harmonic transition-state theory on r2SCAN+rVV10//rev-vdW-DF2 predicts that the reaction Ru(chd)(CO)3* + O* → Ru(chd)(CO)2* + CO2* on Ru(0001) precovered with 5.0 O per nm² (1.59 nm² cell, chd: 1,3-cyclohexadiene) (remark: the same calculation in rev-vdW-DF2 missed its lab check on clean surfaces' barriers; the barrier may be too low, as DFT didn't follow the whole path; DFT didn't follow the whole path; may be too fast, as any rise to the separated fragments isn't counted) has a log10(k_f/s⁻¹) at 200 °C, per site at unit coverages of -6.1, a log10(k_f/s⁻¹) at 300 °C, per site at unit coverages of -2.7 and a log10(k_f/s⁻¹) at 400 °C, per site at unit coverages of -0.3.
PBEsol predicts that Sb/α-Al2O3(0001) (single adatom, clean surface) (non-reacted adsorption configuration) (remark: the same calculation in r2SCAN+rVV10 missed its lab check) has a binding energy relative to the free atom (positive = bound) of 1.17 eV.
DD-PBE0 on HSE06 geometries predicts that N in an interstitial position in 4H-SiC (4H polytype, charge 0, spin 1/2, about Cs symmetry, nucleus: Si with 1 N at 1.71 Å and 3 C at 1.84 to 1.91 Å, 2.52 Å from the atom with the most spin, mean of 2 alike) (remark: the isotropic part lacks core polarization) has an A_iso(²⁹Si) of -76.2 MHz and an anisotropic ²⁹Si hyperfine constant b (A∥ = a + 2b) of -4.43 MHz.
LAK on r2SCAN geometries predicts that a Ga atom (bonded to 4 O; 2.79 Å from the defect) at an O vacancy holding one H (charge -1; as H on metal; the missing O was bonded to 2 In and 1 Zn; nearest metals In at 1.6 Å, In at 1.8 Å, Zn at 2.2 Å, Zn at 2.6 Å and In at 3.4 Å) in amorphous InGaZnO4 of low density (5.24 g/cm³) (remark: such values missed their lab check; a learned potential made the glass; metals trap two of the electrons, and in HSE06 such forms are almost never as stable as charge +1) has a gallium-71 quadrupolar coupling C_Q of 20.6 MHz.
HSE06 gives a Si dangling bond (backed by three Si, a centre of the Pb family) near the interface of (111) silicon with a SiO2 overlayer (distance from interface 1 into the Si: 1.1 Å) (remark: one site in one model; shallow levels aren't counted) a stable charge state at the Si VBM of 1 e and a charge state of lowest formation energy at the Si conduction band minimum of -1 e.
harmonic transition-state theory on optB88-vdW//rev-vdW-DF2 gives the reaction Mo(NH3)(Cp)* → Mo(NH2)(Cp)* + H* on Mo/N-terminated β-Mo2N(001) (remark: the same calculation in rev-vdW-DF2 missed its lab check on barriers) a log10(k_1/s⁻¹), forward step, T = 200 °C of 11.4, a log10(k_1/s⁻¹), forward step, T = 300 °C of 11.6, a log10(k_1/s⁻¹), forward step, T = 400 °C of 11.7 and a 300 °C reverse rate constant per site at unit coverages, log10(k/s⁻¹) of -0.7.
PBEsol predicts that wurtzite GaN with Sc on 33.3% of the cation sites ((0001) film at +3% biaxial strain, one quasi-random Ga32Sc16N48 cell, uniform polarization reversal through the layered hexagonal structure) (remark: the same calculation in r2SCAN+rVV10 missed its lab check; real films switch at far lower fields) has an ideal coercive field from the steepest point of the switching energy profile, forward of 14.9 MV/cm and an intrinsic coercive field from the maximum slope of the switching path, backward of 14.8 MV/cm.
HSE06 gives a vacancy of B beside a vacancy of N in free-standing monolayer h-BN (remark: not checked against measurements) a binding energy E_b for neutral defects (positive = bound) of 6.72 eV.
r2SCAN-D4//ωB97X-D3(BJ) gives the gas-phase ion-pair formation e⁻ + MoCp2Br → MoCp2⁺ + Br⁻ + e⁻ (remark: not checked against measurements) a thermochemical onset at 0 K of 5.54 eV.
r2SCAN+rVV10//rev-vdW-DF2 gives the sublimation of Mo2Cl10 (molecular crystal, SG Pnma, 4 f.u./primitive cell) (remark: the same calculation in rev-vdW-DF2 missed its lab check on differences between like compounds; the crystal's electronic state is unsure) a static-lattice sublimation energy of 132.2 kJ mol⁻¹ and a ΔH_subl at T = 298 K of 127.4 kJ mol⁻¹.
B2GP-PLYP-D3(BJ)//ωB97X-D3(BJ) predicts that the reaction As(OH)(g) + e⁻ → As⁻(g) + OH(g) (remark: not checked against measurements) has a thermochemical onset at 0 K of 2.48 eV.
HSE06 on r2SCAN+rVV10 geometries gives polar orthorhombic (Pca21) ZrO2 with Si on 6.25% of the cation sites ((001) film at -3% biaxial strain, one quasi-random Zr30Si2O64 cell, lowest unconstrained path found for polarization reversal in 32 formula units) (remark: not checked against measurements; the path passes a structure below both polar states) a transition-state energy for polarization switching, relative to the initial polar state of 11.9 meV per formula unit.
HSE06 on r2SCAN geometries gives a Ga atom (bonded to 5 O; 2.75 Å from the defect) at interstitial H (charge +1; as a hydroxyl; nearest metals Ga at 2.4 Å, Zn at 2.5 Å, Zn at 2.5 Å, Ga at 2.7 Å and Ga at 2.8 Å) in amorphous gallium zinc oxide with an atomic Ga:Zn ratio of 2:1 (remark: such values missed their lab check; a learned potential made the glass) a gallium-71 quadrupolar coupling C_Q of -15.7 MHz.
r2SCAN+rVV10 gives the reaction SiH2Cl* → SiH2* + Cl* (decomposition of an adsorbed fragment; the group's Cl moves to a surface Si atom that is three or more bonds from its site, and its Si atom bonds to a surface Si atom that is two bonds from its site) at the two atoms of one dimer (Si-SiH2Cl and Si-Cl) on otherwise clean Si(001)-2×1, strained by −3.0% in its plane (2.22 nm² cell) (remark: not checked against measurements; a state with two lone dangling bonds may have a lower, spin-polarized form) a reaction energy ΔE of -0.61 eV.
rev-vdW-DF2//r2SCAN+rVV10 predicts that the reaction PhCOOH → C7H5O2* + H* (by C-H scission; PhCOOH = benzoic acid) on Mo(110) (clean surface) (in-plane cell area 1.12 nm²) (remark: not checked against measurements) has a reaction energy to the adsorbed products, relative to the separated reactants of -3.70 eV.
RPBE//r2SCAN+rVV10 gives the reaction Ga (second layer) + Ge (top layer) → Ga (top layer) + Ge (second layer) (direct exchange between the top two layers; the two bonded atoms swap places directly, with no adatom or vacancy to help) on bare germanium (001) wafer surface, 2×1 reconstructed (in-plane supercell area 2.56 nm²) (remark: not checked against measurements) a forward reaction barrier, E_a,fwd of 0.71 eV, an activation energy of the reverse reaction of 1.02 eV and an overall energy barrier (largest rise from any state to a later one) of 0.71 eV.